crystal  system  functional  remark  ΔE_seg vs. mid-slab site (< 0 if segregation is favored) [eV per Al]
antipolar Pbca HfO2 (001) slab in vacuum (6 cation layers)  indexed on a 10.0 × 5.2 × 5.0 Å cell, bare, doped with 1 Al for Hf and 1 interstitial H per 52 Å² cell, dopants in the second cation layer  one-shot HSE06 on r2SCAN+rVV10 orbitals and geometries  the same calculation in r2SCAN+rVV10 missed its lab check; includes a lasting rearrangement of the host; includes a move of the H to the surface  -1.765
a free-standing (110) film of 6 cation layers cut from rutile (P42/mnm) TiO2  2×1 cell, bare, doped with 2 Al for Ti and 1 O vacancy per 38 Å² cell, dopants in the outermost cation layer  one-shot HSE06 on r2SCAN+rVV10 orbitals and geometries  the same calculation in r2SCAN+rVV10 missed its lab check  -0.077
substrate-free ZrO2 film with a thickness of 6 cation layers, cut parallel to the (111) plane of the polar Pca21 crystal  polar axis c, with 1 × (OH⁻ added on the positive face and H⁺ added on the negative face), doped with 2 Al for Zr and 1 O vacancy per 46 Å² cell, dopants in the outermost cation layer at the polarization's negative face  r2SCAN on r2SCAN+rVV10 geometries  the same calculation in r2SCAN+rVV10 missed its lab check; includes a lasting rearrangement of the host  -0.586